Simulation summary

* lead titanate/calcium stannate heterojunction on GdScO$_3$(001): a dielectric-dependent hybrid + SOC (remark: this method failed a lab check: barrier for electrons) electron barrier from the first layer into the second 0.643 eV
* ZnCdSe (50% Zn)/MgSeTe (12.5% Te) heterojunction on Zn$_{0.625}$Cd$_{0.375}$Se(001): HSE06 + SOC electron barrier from the first layer into the second 0.904 eV, hole barrier from the first layer into the second 0.341 eV, computed first layer's gap 1.74 eV, computed second layer's gap 2.99 eV
* In$_{0.5}$Al$_{0.3125}$Ga$_{0.1875}$As/GaAsSb (93.75% Sb) heterojunction on InP(110): HSE06 + SOC electron barrier from the first layer into the second 0.354 eV, hole barrier from the first layer into the second -1.03 eV, computed first layer's gap 1.11 eV, computed second layer's gap 0.428 eV
* GaAsSb (43.75% Sb)/aluminum arsenide heterojunction on GaAs(001): HSE06 + SOC electron barrier from the first layer into the second -0.0893 eV, hole barrier from the first layer into the second 1.27 eV, computed first layer's gap 0.794 eV, computed second layer's gap 1.97 eV
* InAlP (81.25% In)/InAlP (37.5% In) heterojunction on In$_{0.375}$Ga$_{0.625}$As(001): HSE06 + SOC electron barrier from the first layer into the second -0.0178 eV, hole barrier from the first layer into the second 0.0399 eV, computed first layer's gap 1.81 eV, computed second layer's gap 1.83 eV
* lead metagermanate/lead titanate heterojunction on CaTiO$_3$(001): a dielectric-dependent hybrid + SOC (remark: this method failed a lab check: barrier for electrons) electron barrier from the first layer into the second 1.79 eV
* HgZnTe (68.75% Hg)/Zn$_{0.125}$Cd$_{0.125}$Mg$_{0.75}$S$_{0.125}$Te$_{0.875}$ heterojunction on CdTe(110): HSE06 + SOC electron barrier from the first layer into the second 1.22 eV, hole barrier from the first layer into the second 0.773 eV, computed first layer's gap 0.124 eV, computed second layer's gap 2.12 eV
* AlGaAs (18.75% Al)/Al$_{0.1875}$Ga$_{0.8125}$As$_{0.75}$Sb$_{0.25}$ heterojunction on In$_{0.125}$Ga$_{0.875}$As(001): HSE06 + SOC electron barrier from the first layer into the second 0.0602 eV, hole barrier from the first layer into the second -0.311 eV, computed first layer's gap 1.41 eV, computed second layer's gap 1.16 eV
* InGaAs (43.75% In)/In$_{0.25}$Al$_{0.75}$As$_{0.8125}$Sb$_{0.1875}$ heterojunction on In$_{0.5}$Al$_{0.5}$As(001): HSE06 + SOC electron barrier from the first layer into the second 0.842 eV, hole barrier from the first layer into the second 0.180 eV, computed first layer's gap 0.645 eV, computed second layer's gap 1.67 eV
* GaSb/In0.5Al0.5As on In0.55Ga0.45As(001): HSE06 + SOC electron barrier from the first layer into the second -0.370 eV, hole barrier from the first layer into the second 1.13 eV, computed first layer's gap 0.650 eV, computed second layer's gap 1.41 eV
* InGaAs (12.5% In)/AlGaAs (56.25% Al) heterojunction on GaAs(001): HSE06 + SOC electron barrier from the first layer into the second 0.484 eV, hole barrier from the first layer into the second 0.383 eV, computed first layer's gap 1.09 eV, computed second layer's gap 1.96 eV
* In$_{0.625}$Ga$_{0.375}$As$_{0.9375}$P$_{0.0625}$/InAlAs (43.75% In) heterojunction on InP(001): HSE06 + SOC electron barrier from the first layer into the second 0.651 eV, hole barrier from the first layer into the second 0.282 eV, computed first layer's gap 0.595 eV, computed second layer's gap 1.53 eV